Simulation summary

crystal; space group; case; functional; remark; total magnetic moment per atom [μB per atom]; observed
Cu2 Mn1 Pt1; P4/mmm; -; DFT (r2SCAN); -; 1.17; -
Fe7Co2; P-3m1; +1.5% biaxial strain in the (0001) plane, other dimensions held; DFT (r2SCAN); -; 2.45; -
Mo1 Se6 V2; P-6m2; +1% strain applied along the [11-20] axis; r2SCAN+rVV10; -; 0.22; -
Cs1 Eu1 Te2; P6_3/mmc; under uniaxial strain of +2.4% in the [0001] direction, other dimensions fixed; v2-sregTM; -; 1.52; -
cubic perovskite TlNiF3; Pm-3m; -2% biaxial strain in the (110) plane; hybrid DFT (HSE06); -; 0.00; unstrained TlNiF3 (6H, P63/mmc): saturation moment per atom = 0.084 μB (77 K)
Pt3NiZn; Cmcm; spins alternating (001) planes; DFT (r2SCAN); -; 0.00; -
BaFeO2H; P4/mmm; spins 120° spiral; DFT-PBEsol; -; 0.00; -
Co5CuGa4; P4/mmm; -; DFT-PBEsol; -; 0.07; -
K2NiF4-type Sr2VO4; -; ε_biax = -1% in the (100) plane; DFT (LDA); -; 0.11; -
Co3 Ru1; P-6m2; -; r2SCAN+rVV10; -; 1.29; -
PbNiC2O6; R-3m; at 2.5 GPa; M05-2X; -; 0.20; -
YCu2O4; I41/a; -1.5% biaxial strain in the (001) plane; DFT-PBEsol; -; 0.12; -
RbMnCl3; Pm-3m; -; DFT (r2SCAN); -; 0.00; -
Cu2Sb-type MnAlGe; P4/nmm; -2.25% biaxial strain in the (001) plane, other dimensions held; DFT-PBEsol; -; 0.60; unstrained MnAlGe (Cu2Sb type, P4/nmm): saturation moment per atom = 0.567 μB (spontaneous moment)
Cl6 Cr2 Mg1; C2/m; -; hybrid DFT (HSE06); -; 0.89; -
S1 Te1 V1; P2/m; FM ordering; rVV10; -; 0.22; -
Ni5Cu7; Cmmm; -; DFT (LDA); -; 0.07; -
Co2 Fe6 Mn3 Ni4; P-1; -; DFT (r2SCAN); -; 2.23; -
C1 Cr4 Cu2 N1; Pmm2; +1.5% strain applied along the [001] axis; vdW-DF-C09; -; 0.00; -
Al5 Co1 Pt4; P4/mmm; shear strain of +1.5% between the [001] and [100] directions; DFT (LDA); doubtful: the run may have ended in a false, metastable or unconverged electronic or spin state; 0.04; -
URuGa; P-62m; -; DFT-PBEsol; -; 0.48; -
Fe2 O6 Y1; P-31m; -; hybrid DFT (HSE06); -; 0.56; -
Fe4 Se5; Cmcm; -; DFT (r2SCAN); "not the ground state; doubtful: it relaxed to a cell whose proportions differ from the given one's by over 8%"; 1.53; -
Co2 Gd1 Ge2; I4/mmm; shear strain of +4.5% between the [001] and [100] directions; DFT (r2SCAN); doubtful; 0.00; -